DFT results

## CaAl2SiO6 in Cc, electrons
r2SCAN + SOC results
thermoelectric power at 600 K and a carrier density of 1e+18 cm⁻³: -480 μV K⁻¹
thermoelectric power at 600 K and a carrier density of 1e+19 cm⁻³: -285 μV K⁻¹
thermoelectric power at 600 K and a carrier density of 1e+20 cm⁻³: -115 μV K⁻¹

## BaBiBS4 in C2/m, holes
r2SCAN + SOC results
thermoelectric power at 600 K and a carrier density of 1e+18 cm⁻³: 639 μV K⁻¹
thermoelectric power at 600 K and a carrier density of 1e+19 cm⁻³: 441 μV K⁻¹
thermoelectric power at 600 K and a carrier density of 1e+20 cm⁻³: 249 μV K⁻¹
thermoelectric power at 600 K and a carrier density of 1e+21 cm⁻³: 91 μV K⁻¹

## BaB₁₂H₁₂ in P31c, #159, electron transport
r2SCAN + SOC results
thermoelectric power at 600 K and a carrier density of 1e+18 cm⁻³: -683 μV K⁻¹
thermoelectric power at 600 K and a carrier density of 1e+19 cm⁻³: -486 μV K⁻¹
thermoelectric power at 600 K and a carrier density of 1e+20 cm⁻³: -301 μV K⁻¹
thermoelectric power at 600 K and a carrier density of 1e+21 cm⁻³: -162 μV K⁻¹

## CaC₄O₄ in I4₁/amd, #141, electron transport
r2SCAN + SOC results
thermoelectric power at 600 K and a carrier density of 1e+18 cm⁻³: -760 μV K⁻¹
thermoelectric power at 600 K and a carrier density of 1e+19 cm⁻³: -562 μV K⁻¹
thermoelectric power at 600 K and a carrier density of 1e+20 cm⁻³: -364 μV K⁻¹
thermoelectric power at 600 K and a carrier density of 1e+21 cm⁻³: -175 μV K⁻¹

## TaMgLaBaO₆ in F-43m, #216, valence-band holes
r2SCAN + SOC results
thermoelectric power at 600 K and a carrier density of 1e+18 cm⁻³: 834 μV K⁻¹
thermoelectric power at 600 K and a carrier density of 1e+19 cm⁻³: 636 μV K⁻¹
thermoelectric power at 600 K and a carrier density of 1e+20 cm⁻³: 437 μV K⁻¹
thermoelectric power at 600 K and a carrier density of 1e+21 cm⁻³: 241 μV K⁻¹

## ordered Ge₀.₃₁₂₅Si₀.₆₈₇₅ in P1, #1, electron transport
r2SCAN + SOC results
remark: The undoped crystal's own electrons and holes change the coefficient by 10 μV/K or more up to 10¹⁹ per cm³ at 900 K, and the second set's often at heavier doping and lower temperature too. Those values hang on the gap, and on giving electrons and holes the same relaxation time. r2SCAN usually makes a gap too narrow. HSE06 gives these bands a gap of 1.03 eV
thermoelectric power at 600 K and a carrier density of 1e+18 cm⁻³: -586 μV K⁻¹
thermoelectric power at 600 K and a carrier density of 1e+19 cm⁻³: -395 μV K⁻¹
thermoelectric power at 600 K and a carrier density of 1e+20 cm⁻³: -205 μV K⁻¹
thermoelectric power at 600 K and a carrier density of 1e+21 cm⁻³: -69 μV K⁻¹

## La2TeS2 in P-3m1, holes
r2SCAN + SOC results
thermoelectric power at 600 K and a carrier density of 1e+18 cm⁻³: 622 μV K⁻¹
thermoelectric power at 600 K and a carrier density of 1e+19 cm⁻³: 426 μV K⁻¹
thermoelectric power at 600 K and a carrier density of 1e+20 cm⁻³: 248 μV K⁻¹
thermoelectric power at 600 K and a carrier density of 1e+21 cm⁻³: 118 μV K⁻¹

## ferroelectric LiTaO3 in R3c, electrons
r2SCAN + SOC results
thermoelectric power at 600 K and a carrier density of 1e+18 cm⁻³: -772 μV K⁻¹
thermoelectric power at 600 K and a carrier density of 1e+19 cm⁻³: -574 μV K⁻¹
thermoelectric power at 600 K and a carrier density of 1e+20 cm⁻³: -378 μV K⁻¹
thermoelectric power at 600 K and a carrier density of 1e+21 cm⁻³: -190 μV K⁻¹

## ZnS in P3m1, electrons
r2SCAN + SOC results
thermoelectric power at 600 K and a carrier density of 1e+18 cm⁻³: -376 μV K⁻¹
thermoelectric power at 600 K and a carrier density of 1e+19 cm⁻³: -190 μV K⁻¹
thermoelectric power at 600 K and a carrier density of 1e+20 cm⁻³: -58 μV K⁻¹

## TbH₂Br in R-3m, #166, valence-band holes
HSE06 results
thermoelectric power at 600 K and a carrier density of 1e+18 cm⁻³: 481 μV K⁻¹
thermoelectric power at 600 K and a carrier density of 1e+19 cm⁻³: 283 μV K⁻¹
thermoelectric power at 600 K and a carrier density of 1e+20 cm⁻³: 95 μV K⁻¹

## Ag5AsSe4 in P1, electrons
r2SCAN + SOC results
remark: The undoped crystal's own electrons and holes change the coefficient by 10 μV/K or more up to 10¹⁸ per cm³ at 900 K, and the second set's often at heavier doping and lower temperature too. Those values hang on the gap, and on giving electrons and holes the same relaxation time. r2SCAN usually makes a gap too narrow. HSE06 gives these bands a gap of 1.52 eV
thermoelectric power at 600 K and a carrier density of 1e+18 cm⁻³: -571 μV K⁻¹
thermoelectric power at 600 K and a carrier density of 1e+19 cm⁻³: -375 μV K⁻¹
thermoelectric power at 600 K and a carrier density of 1e+20 cm⁻³: -199 μV K⁻¹
thermoelectric power at 600 K and a carrier density of 1e+21 cm⁻³: -88 μV K⁻¹

## ZnSe₂O₅ in Pbcn, #60, electron transport
r2SCAN + SOC results
thermoelectric power at 600 K and a carrier density of 1e+18 cm⁻³: -647 μV K⁻¹
thermoelectric power at 600 K and a carrier density of 1e+19 cm⁻³: -449 μV K⁻¹
thermoelectric power at 600 K and a carrier density of 1e+20 cm⁻³: -255 μV K⁻¹
thermoelectric power at 600 K and a carrier density of 1e+21 cm⁻³: -91 μV K⁻¹

## wurtsalt ZnZrN2 in P3m1, holes
r2SCAN + SOC results
thermoelectric power at 600 K and a carrier density of 1e+18 cm⁻³: 619 μV K⁻¹
thermoelectric power at 600 K and a carrier density of 1e+19 cm⁻³: 422 μV K⁻¹
thermoelectric power at 600 K and a carrier density of 1e+20 cm⁻³: 233 μV K⁻¹
thermoelectric power at 600 K and a carrier density of 1e+21 cm⁻³: 108 μV K⁻¹

## alpha-AlF₃, valence-band holes
r2SCAN + SOC results
remark: The holes are so heavy that they may hop rather than move in bands, which the calculation assumes
thermoelectric power at 600 K and a carrier density of 1e+18 cm⁻³: 890 μV K⁻¹
thermoelectric power at 600 K and a carrier density of 1e+19 cm⁻³: 692 μV K⁻¹
thermoelectric power at 600 K and a carrier density of 1e+20 cm⁻³: 494 μV K⁻¹
thermoelectric power at 600 K and a carrier density of 1e+21 cm⁻³: 296 μV K⁻¹

## Ag₆SiO₈S in I4₁/amd, #141, electron transport
HSE06 + SOC results
thermoelectric power at 600 K and a carrier density of 1e+18 cm⁻³: -525 μV K⁻¹
thermoelectric power at 600 K and a carrier density of 1e+19 cm⁻³: -328 μV K⁻¹
thermoelectric power at 600 K and a carrier density of 1e+20 cm⁻³: -146 μV K⁻¹
thermoelectric power at 600 K and a carrier density of 1e+21 cm⁻³: -42 μV K⁻¹

## Ag₃SbO₄ in P4₁22, #91, valence-band holes
r2SCAN + SOC results
remark: The undoped crystal's own electrons and holes change the coefficient by 10 μV/K or more up to 10¹⁹ per cm³ at 300 K, up to 10²⁰ at 600 K and up to 10²¹ at 900 K, and the second set's often at heavier doping and lower temperature too. Those values, of which some even have their sign reversed, hang on the gap, and on giving electrons and holes the same relaxation time. r2SCAN usually makes a gap too narrow. HSE06 gives these bands a gap of 1.04 eV
thermoelectric power at 600 K and a carrier density of 1e+18 cm⁻³: -190 μV K⁻¹
thermoelectric power at 600 K and a carrier density of 1e+19 cm⁻³: -147 μV K⁻¹
thermoelectric power at 600 K and a carrier density of 1e+20 cm⁻³: 259 μV K⁻¹
thermoelectric power at 600 K and a carrier density of 1e+21 cm⁻³: 164 μV K⁻¹

## AlAgTeSe in Cc, #9, valence-band holes
HSE06 + SOC results
thermoelectric power at 600 K and a carrier density of 1e+18 cm⁻³: 593 μV K⁻¹
thermoelectric power at 600 K and a carrier density of 1e+19 cm⁻³: 399 μV K⁻¹
thermoelectric power at 600 K and a carrier density of 1e+20 cm⁻³: 232 μV K⁻¹
thermoelectric power at 600 K and a carrier density of 1e+21 cm⁻³: 114 μV K⁻¹

## CaAg2O4 in I41/a, holes
r2SCAN + SOC results
remark: The undoped crystal's own electrons and holes change the coefficient by 10 μV/K or more up to 10¹⁸ per cm³ at 900 K, and the second set's often at heavier doping and lower temperature too. Those values hang on the gap, and on giving electrons and holes the same relaxation time. r2SCAN usually makes a gap too narrow. HSE06 gives these bands a gap of 2.48 eV
thermoelectric power at 600 K and a carrier density of 1e+18 cm⁻³: 840 μV K⁻¹
thermoelectric power at 600 K and a carrier density of 1e+19 cm⁻³: 641 μV K⁻¹
thermoelectric power at 600 K and a carrier density of 1e+20 cm⁻³: 443 μV K⁻¹
thermoelectric power at 600 K and a carrier density of 1e+21 cm⁻³: 245 μV K⁻¹

## CuAu-type In₀.₅Ga₀.₅P, electron transport
r2SCAN + SOC results
thermoelectric power at 600 K and a carrier density of 1e+18 cm⁻³: -376 μV K⁻¹
thermoelectric power at 600 K and a carrier density of 1e+19 cm⁻³: -216 μV K⁻¹
thermoelectric power at 600 K and a carrier density of 1e+20 cm⁻³: -117 μV K⁻¹

## Ga₂CaTeO₆ in C2/c, #15, valence-band holes
r2SCAN + SOC results
thermoelectric power at 600 K and a carrier density of 1e+18 cm⁻³: 807 μV K⁻¹
thermoelectric power at 600 K and a carrier density of 1e+19 cm⁻³: 609 μV K⁻¹
thermoelectric power at 600 K and a carrier density of 1e+20 cm⁻³: 410 μV K⁻¹
thermoelectric power at 600 K and a carrier density of 1e+21 cm⁻³: 211 μV K⁻¹

## ordered InAs₀.₅P₀.₅ in P-4m2, #115, valence-band holes
r2SCAN + SOC results
remark: The undoped crystal's own electrons and holes change the coefficient by 10 μV/K or more up to 10¹⁸ per cm³ at 600 K and up to 10¹⁹ at 900 K, and the second set's often at heavier doping and lower temperature too. Those values hang on the gap, and on giving electrons and holes the same relaxation time. r2SCAN usually makes a gap too narrow. HSE06 gives these bands a gap of 0.81 eV
thermoelectric power at 600 K and a carrier density of 1e+18 cm⁻³: 565 μV K⁻¹
thermoelectric power at 600 K and a carrier density of 1e+19 cm⁻³: 388 μV K⁻¹
thermoelectric power at 600 K and a carrier density of 1e+20 cm⁻³: 209 μV K⁻¹
thermoelectric power at 600 K and a carrier density of 1e+21 cm⁻³: 84 μV K⁻¹

## InNi₂Zr₂Sb in I-42d, #122, electron transport
HSE06 + SOC results
thermoelectric power at 600 K and a carrier density of 1e+18 cm⁻³: -441 μV K⁻¹
thermoelectric power at 600 K and a carrier density of 1e+19 cm⁻³: -415 μV K⁻¹
thermoelectric power at 600 K and a carrier density of 1e+20 cm⁻³: -226 μV K⁻¹
thermoelectric power at 600 K and a carrier density of 1e+21 cm⁻³: -72 μV K⁻¹

## ordered Mg₀.₅Zn₀.₅O in P3m1, #156, valence-band holes
HSE06 + SOC results
thermoelectric power at 600 K and a carrier density of 1e+18 cm⁻³: 761 μV K⁻¹
thermoelectric power at 600 K and a carrier density of 1e+19 cm⁻³: 562 μV K⁻¹
thermoelectric power at 600 K and a carrier density of 1e+20 cm⁻³: 365 μV K⁻¹
thermoelectric power at 600 K and a carrier density of 1e+21 cm⁻³: 172 μV K⁻¹

## MoTe4Br in P-1, electrons
HSE06 + SOC results
thermoelectric power at 600 K and a carrier density of 1e+18 cm⁻³: -634 μV K⁻¹
thermoelectric power at 600 K and a carrier density of 1e+19 cm⁻³: -436 μV K⁻¹
thermoelectric power at 600 K and a carrier density of 1e+20 cm⁻³: -245 μV K⁻¹
thermoelectric power at 600 K and a carrier density of 1e+21 cm⁻³: -82 μV K⁻¹